Computed values

Calculations on Li3BaMnN3 (space group R-3) with r2SCAN yield a me* in the ab plane of 2.6 m₀ and a conduction-band effective mass along c of 11 m₀.